Computed values

formula & system & method & result \\
\hline
Ir(C2H4)2Cp adsorbed on Ir(211) precovered with 7.7 CO per nm² & 1.82 nm² cell & rev-vdW-DF2 & net Bader charge on the adsorbate 0.32 e; work function change on adsorption -0.92 eV; highest harmonic wavenumber of the adsorbate 3189 cm-1 \\
CH$_{3}$C(C)C(C)CH$_{2}$ on the Al/Ru-terminated (110) surface of RuAl & - & rev-vdW-DF2 & net Bader charge on the adsorbate -1.56 e; work function change on adsorption (one adsorbate per 1.01 nm²) -0.44 eV; highest harmonic wavenumber of the adsorbate 3111 cm-1 \\